DFT results

1. near-interfacial V_O defect with one H atom added, a-SiO2 on a-InGaZnO4, model #2, distance from interface 2 into the amorphous SiO2: 5.7 Å: HISS (remark: one site in one model; shallow levels aren't counted; the passivant doesn't stay bonded at the defect; its depth differs with its charge) stable charge state at the VBM of amorphous InGaZnO4 3 e, stable charge state at the CBM of amorphous InGaZnO4 1 e
2. N-decorated O vacancy near the interface of amorphous Al2O3 on amorphous InGaZnO4, distance from interface 2 into the amorphous Al2O3: 5.1 Å: r²SCAN (remark: one site in one model; shallow levels aren't counted; includes a wider rearrangement of the stack) stable charge state at the VBM of amorphous InGaZnO4 4 e, stable charge state at the CBM of amorphous InGaZnO4 0.00 e